{"compound": "clean Pt(111)", "system": "surface Pt atom (bonded to 9 Pt, and to F of the adsorbate; 0.1 Å above the adsorbate-free surface's top heavy atom) beside the adsorbed product of the step WF6 → WF5* + F*, adsorbed at an areal density of 0.94/nm²", "method": "RPBE ΔSCF on r2SCAN+rVV10 geometries", "remark": "its lab check passed, but had no case like this; the program warned about the relaxation's electronic state; the product may have lower forms", "binding energy of the Pt 4f7/2 photoemission line (zero at the Fermi level, calibrated using one measured line) [eV]": 71.45, "XPS chemical shift of Pt 4f7/2 from the substrate component [eV]": 0.39}